DFT results

Formula & Symmetry & System & Theory & Remark & Isotropic ²⁹Si hyperfine coupling a [MHz] & Axial ²⁹Si hyperfine coupling b (A∥ = a + 2b) [MHz] \\
\hline
4H-silicon carbide & P6$_{3}$mc, no. 186 & Cl–Sc defect pair (Cl$_{\mathrm{C}}$–Sc$_{\mathrm{Si}}$), 4H polytype, charge +1, spin 1/2, on the quasi-cubic site of C and the quasi-cubic site of Si, about Cs symmetry, nucleus: Si with 3 C at 1.83 to 1.84 Å, 1 Cl at 2.53 Å and 2 Si at 2.60 to 2.61 Å, with the most spin & PBEsol on HSE06 geometries & the isotropic part lacks core polarization & -96.7 & -43.7 \\